{"compound": "WRh2Al", "space_group": "P4/mmm", "system": "+1% isotropic strain within the (100) plane", "method": "vdW-DF-cx", "density of states within about 0.2 eV of the Fermi energy [states/eV per atom]": 0.331, "average vF [10⁵ m/s]": 5.733}
{"compound": "LiHf3O6", "space_group": "Cm", "system": "fixed LiTi3O6 cell", "method": "DFT-PBEsol", "density of states within about 0.2 eV of the Fermi energy [states/eV per atom]": 0.188}
{"compound": "γ-GaSe", "system": "ε = +2.4% along [1-100], all other strain components zero", "method": "rev-vdW-DF2", "E_strained − E_unstrained [meV per atom]": 3.585, "uniaxial stress σ (positive in tension) [GPa]": 2.050}
{"compound": "Mn2HfWO8", "space_group": "Cmmm", "method": "MACE-MPA-0 (machine-learned potential)", "remark": "without LO-TO splitting", "highest-frequency Γ mode without LO–TO splitting [cm^-1]": 765}